Simulation summary

r2SCAN gives Ca2PtCuAl4 [Amm2] a mean atoms-in-molecules (AIM) basin volume for Ca of 14.1 Å³, a mean atoms-in-molecules (AIM) basin volume for Pt of 38.1 Å³, a mean atoms-in-molecules (AIM) basin volume for Cu of 27.2 Å³ and a mean atoms-in-molecules (AIM) basin volume for Al of 15.6 Å³.
r2SCAN+U predicts that RbNa2CeCl6 [R3] has a mean atoms-in-molecules (AIM) basin volume for Rb of 28.8 Å³, a mean atoms-in-molecules (AIM) basin volume for Na of 9.5 Å³, a mean atoms-in-molecules (AIM) basin volume for Ce of 20.8 Å³ and a mean atoms-in-molecules (AIM) basin volume for Cl of 37.3 Å³.
r2SCAN gives YNiIr2Al4 [R-3m] a mean atoms-in-molecules (AIM) basin volume for Y of 17.0 Å³, a mean atoms-in-molecules (AIM) basin volume for Ni of 14.4 Å³, a mean atoms-in-molecules (AIM) basin volume for Ir of 32.2 Å³ and a mean atoms-in-molecules (AIM) basin volume for Al of 8.2 Å³.
r2SCAN predicts that LaMgPt2Ga2 [P-3m1] has a mean atoms-in-molecules (AIM) basin volume for La of 22.2 Å³, a mean atoms-in-molecules (AIM) basin volume for Mg of 5.6 Å³, a mean atoms-in-molecules (AIM) basin volume for Pt of 28.3 Å³ and a mean atoms-in-molecules (AIM) basin volume for Ga of 16.7 Å³.
r2SCAN predicts that Aurivillius-phase Ca2Bi4Ti5O18 has a mean atoms-in-molecules (AIM) basin volume for Ca of 11.4 Å³, a mean atoms-in-molecules (AIM) basin volume for Bi of 17.9 Å³, a mean atoms-in-molecules (AIM) basin volume for Ti of 7.0 Å³ and a mean atoms-in-molecules (AIM) basin volume for O of 12.8 Å³.
r2SCAN+rVV10 predicts that Sr2La4Bi3N2 [I4/mmm] has a mean atoms-in-molecules (AIM) basin volume for Sr of 21.8 Å³, a mean atoms-in-molecules (AIM) basin volume for La of 23.4 Å³, a mean atoms-in-molecules (AIM) basin volume for Bi of 53.0 Å³ and a mean atoms-in-molecules (AIM) basin volume for N of 18.9 Å³.
r2SCAN predicts that AcBiO4 [P21/c] has a mean atoms-in-molecules (AIM) basin volume for Bi of 13.1 Å³, a mean atoms-in-molecules (AIM) basin volume for Ac of 21.7 Å³ and a mean atoms-in-molecules (AIM) basin volume for O of 14.9 Å³.
r2SCAN gives MgRhPdAl [F-43m] a mean atoms-in-molecules (AIM) basin volume for Mg of 4.9 Å³, a mean atoms-in-molecules (AIM) basin volume for Rh of 23.2 Å³, a mean atoms-in-molecules (AIM) basin volume for Pd of 21.8 Å³ and a mean atoms-in-molecules (AIM) basin volume for Al of 7.0 Å³.
r2SCAN+rVV10 gives AgBi2F12 [P-1] a mean atoms-in-molecules (AIM) basin volume for Ag of 14.7 Å³, a mean atoms-in-molecules (AIM) basin volume for Bi of 11.8 Å³ and a mean atoms-in-molecules (AIM) basin volume for F of 14.6 Å³.
r2SCAN+rVV10 predicts that Cs3BaCa2I9 [P-3m1] has a mean atoms-in-molecules (AIM) basin volume for Cs of 46.4 Å³, a mean atoms-in-molecules (AIM) basin volume for Ba of 27.9 Å³, a mean atoms-in-molecules (AIM) basin volume for Ca of 14.1 Å³ and a mean atoms-in-molecules (AIM) basin volume for I of 58.4 Å³.
r2SCAN gives ordered Sr0.5Ca0.5Ag [P4/mmm] a mean atoms-in-molecules (AIM) basin volume for Sr of 20.4 Å³, a mean atoms-in-molecules (AIM) basin volume for Ca of 16.0 Å³ and a mean atoms-in-molecules (AIM) basin volume for Ag of 36.4 Å³.
r2SCAN+rVV10 gives Sr2CaP2 [Cmc21] a mean atoms-in-molecules (AIM) basin volume for Sr of 21.8 Å³, a mean atoms-in-molecules (AIM) basin volume for Ca of 14.7 Å³ and a mean atoms-in-molecules (AIM) basin volume for P of 45.1 Å³.
r2SCAN+U gives MgFeRhO4 [P4122] a mean atoms-in-molecules (AIM) basin volume for Mg of 4.4 Å³, a mean atoms-in-molecules (AIM) basin volume for Fe of 9.8 Å³, a mean atoms-in-molecules (AIM) basin volume for Rh of 11.5 Å³ and a mean atoms-in-molecules (AIM) basin volume for O of 12.3 Å³.
r2SCAN predicts that La2CuZn4Ga3 [P-4m2] has a mean atoms-in-molecules (AIM) basin volume for La of 22.7 Å³, a mean atoms-in-molecules (AIM) basin volume for Cu of 17.1 Å³, a mean atoms-in-molecules (AIM) basin volume for Zn of 17.3 Å³ and a mean atoms-in-molecules (AIM) basin volume for Ga of 19.9 Å³.
r2SCAN+rVV10 predicts that BaPbIn2I6 [R3] has a mean atoms-in-molecules (AIM) basin volume for Ba of 29.9 Å³, a mean atoms-in-molecules (AIM) basin volume for Pb of 27.2 Å³, a mean atoms-in-molecules (AIM) basin volume for In of 33.4 Å³ and a mean atoms-in-molecules (AIM) basin volume for I of 54.9 Å³.
r2SCAN gives La3NiPt [P21/m] a mean atoms-in-molecules (AIM) basin volume for La of 26.9 Å³, a mean atoms-in-molecules (AIM) basin volume for Ni of 21.4 Å³ and a mean atoms-in-molecules (AIM) basin volume for Pt of 33.5 Å³.
r2SCAN+rVV10 gives C10H10ClFN2OS [P-1] a mean atoms-in-molecules (AIM) basin volume for C of 9.0 Å³, a mean atoms-in-molecules (AIM) basin volume for H of 5.5 Å³, a mean atoms-in-molecules (AIM) basin volume for O of 17.5 Å³, a mean atoms-in-molecules (AIM) basin volume for N of 13.5 Å³, a mean atoms-in-molecules (AIM) basin volume for S of 28.5 Å³ and a mean atoms-in-molecules (AIM) basin volume for Cl of 30.0 Å³.
r2SCAN+rVV10 gives Na3TeCl7 [Cm] a mean atoms-in-molecules (AIM) basin volume for Na of 10.2 Å³, a mean atoms-in-molecules (AIM) basin volume for Te of 17.4 Å³ and a mean atoms-in-molecules (AIM) basin volume for Cl of 34.4 Å³.
r2SCAN+rVV10 predicts that Ca5Sn3S11 [P-1] has a mean atoms-in-molecules (AIM) basin volume for Ca of 14.1 Å³, a mean atoms-in-molecules (AIM) basin volume for Sn of 18.6 Å³ and a mean atoms-in-molecules (AIM) basin volume for S of 32.2 Å³.
r2SCAN+U predicts that KNa2Ni2O4 [P21/c] has a mean atoms-in-molecules (AIM) basin volume for K of 19.8 Å³, a mean atoms-in-molecules (AIM) basin volume for Na of 8.6 Å³, a mean atoms-in-molecules (AIM) basin volume for Ni of 13.4 Å³ and a mean atoms-in-molecules (AIM) basin volume for O of 15.2 Å³.
r2SCAN gives CaNi2Al5 [Immm] a mean atoms-in-molecules (AIM) basin volume for Ca of 14.3 Å³, a mean atoms-in-molecules (AIM) basin volume for Ni of 30.4 Å³ and a mean atoms-in-molecules (AIM) basin volume for Al of 11.6 Å³.
r2SCAN predicts that Sr2MgSbO6 [Fm-3m] has a mean atoms-in-molecules (AIM) basin volume for Sr of 16.3 Å³, a mean atoms-in-molecules (AIM) basin volume for Mg of 4.3 Å³, a mean atoms-in-molecules (AIM) basin volume for Sb of 8.3 Å³ and a mean atoms-in-molecules (AIM) basin volume for O of 13.7 Å³.
r2SCAN predicts that Mn3Pt [P63/mmc] has a mean atoms-in-molecules (AIM) basin volume for Mn of 12.1 Å³ and a mean atoms-in-molecules (AIM) basin volume for Pt of 21.9 Å³.
r2SCAN gives Y3Rh2Ge7 [Cmmm] a mean atoms-in-molecules (AIM) basin volume for Y of 15.8 Å³, a mean atoms-in-molecules (AIM) basin volume for Rh of 20.5 Å³ and a mean atoms-in-molecules (AIM) basin volume for Ge of 20.5 Å³.
r2SCAN gives TiTa3Ga2C2 [P3m1] a mean atoms-in-molecules (AIM) basin volume for Ti of 9.6 Å³, a mean atoms-in-molecules (AIM) basin volume for Ta of 13.8 Å³, a mean atoms-in-molecules (AIM) basin volume for Ga of 19.1 Å³ and a mean atoms-in-molecules (AIM) basin volume for C of 11.4 Å³.
r2SCAN+U gives SrMo4O12 [Im-3m] a mean atoms-in-molecules (AIM) basin volume for Sr of 14.5 Å³, a mean atoms-in-molecules (AIM) basin volume for Mo of 8.8 Å³ and a mean atoms-in-molecules (AIM) basin volume for O of 14.1 Å³.
r2SCAN+rVV10 gives Au2NpBr6 [C2/c] a mean atoms-in-molecules (AIM) basin volume for Au of 27.8 Å³, a mean atoms-in-molecules (AIM) basin volume for Np of 19.8 Å³ and a mean atoms-in-molecules (AIM) basin volume for Br of 35.3 Å³.
r2SCAN+rVV10 gives Ba4TeSeS2 [P2/m] a mean atoms-in-molecules (AIM) basin volume for Ba of 28.5 Å³, a mean atoms-in-molecules (AIM) basin volume for Te of 51.2 Å³, a mean atoms-in-molecules (AIM) basin volume for Se of 44.4 Å³ and a mean atoms-in-molecules (AIM) basin volume for S of 39.0 Å³.
r2SCAN+rVV10 predicts that Na5Ce3Te8 [R-3m] has a mean atoms-in-molecules (AIM) basin volume for Na of 10.1 Å³, a mean atoms-in-molecules (AIM) basin volume for Ce of 21.7 Å³ and a mean atoms-in-molecules (AIM) basin volume for Te of 50.1 Å³.
r2SCAN+rVV10 gives CsUOSe2 [P21/m] a mean atoms-in-molecules (AIM) basin volume for Cs of 38.3 Å³, a mean atoms-in-molecules (AIM) basin volume for U of 19.5 Å³, a mean atoms-in-molecules (AIM) basin volume for O of 18.5 Å³ and a mean atoms-in-molecules (AIM) basin volume for Se of 39.0 Å³.
r2SCAN predicts that V2Pd8In [C2/m] has a mean atoms-in-molecules (AIM) basin volume for V of 10.3 Å³, a mean atoms-in-molecules (AIM) basin volume for Pd of 16.4 Å³ and a mean atoms-in-molecules (AIM) basin volume for In of 14.7 Å³.
r2SCAN gives K3TbGe3O8(OH)2 [Pnma] a mean atoms-in-molecules (AIM) basin volume for K of 20.6 Å³, a mean atoms-in-molecules (AIM) basin volume for Tb of 14.1 Å³, a mean atoms-in-molecules (AIM) basin volume for Ge of 8.1 Å³, a mean atoms-in-molecules (AIM) basin volume for O of 17.8 Å³ and a mean atoms-in-molecules (AIM) basin volume for H of 1.5 Å³.